Computed values

We ran r²SCAN on r²SCAN+rVV10 geometries on a surface Rh atom (bonded to 9 Rh, and to Al of the adsorbate; level with the adsorbate-free surface's top heavy atom) beside intact adsorbed AlCl3 on clean (111) surface of rhodium (adsorbed at an areal density of 1.01/nm²) (remark: at best metastable, as a reacted form is lower) and found that its Bader charge of Rh (ground state) is -0.53 e and its Bader charge of Rh (with the core hole, counting its charge) is -0.56 e.